Calculated properties

compound, symmetry, system, theory, remark, result, experimental value
Nb₅B₃C, "Cmcm, #63", -, r2SCAN meta-GGA, -, total magnetic moment per atom 0.00 μ_B/atom, -
Sc2Ir3AuZn2, P4/mmm, -, "phonons alone in PBEsol, at 300 K", -, electron mean free path λ (300 K) 25.6 nm, -
Na₃Ba₅Pt, "I4mm, #107", -, anisotropic Eliashberg theory in PBEsol, -, anisotropic Eliashberg T_c 0.0 K, -
silver pertechnetate, "Pmn2₁, #31", -, DFT (PBEsol), -, ΔE_f -1.09 eV per atom, -
Th₂Mo₂C₃, "C2/m, #12", -, "PBEsol, at 300 K with vibrations", -, V(300 K) from PBEsol including phonons 15.74 Å³/atom, -
Ba2CaBr3Cl3, P-62m, -, "r2SCAN, of the electrons alone, at long wavelengths", -, Δn 0.046; refractive index 1.844, -
bismuth oxyiodide, "C2/m, #12", "gap: HSE06, wavelength: 589, thickness: 500", r2SCAN+D4, -, calculated Kane energy E_P of the lowest direct interband transition 0.00 eV, -
silver gallium selenide, "P4̄m2, #115", -, r2SCAN+rVV10, -, total magnetic moment per atom 0.00 μ_B/atom, -
Pr₂Pt₈B, "P6̄m2, #187", -, r2SCAN+rVV10, 4f moments left out, total magnetic moment per atom 0.00 μ_B/atom, -
diplatinum silicide, "I4/mmm, #139", -, r2SCAN+rVV10, -, D_calc 15.13 g/cc; cohesion energy 6.44 eV per atom; DOS(E_F) 0.23 per eV per atom, density 16.268 g/cm³ (X-ray)
NaCa₂AsTe₄, "Cm, #8", -, r2SCAN meta-GGA, -, total magnetic moment per atom 0.00 μ_B/atom, -
SrPt₄Si₄, "I422, #97", -, r2SCAN meta-GGA, -, D_calc 9.84 g/cc; cohesion energy 5.52 eV per atom; DOS(E_F) 0.234 per eV per atom, -